First-principles data

baddeleyite-type hafnium oxide, complex of a tin substitutional on hafnium and a calcium substitutional on hafnium, charge -1, spin 1/2, about C1 symmetry, nucleus: O with 3 Hf at 2.05 to 2.13 Å, 4.93 Å from the atom with the most spin by DD-PBE0 on HSE06 geometries (remark: this charge is never the stable one) => isotropic hyperfine interaction with the oxygen-17 nucleus -3.00 MHz, uniaxial hyperfine constant b of the oxygen-17 nucleus (A∥ = a + 2b) -3.00 MHz, spin density integrated over the atom's Voronoi cell 0.016 electrons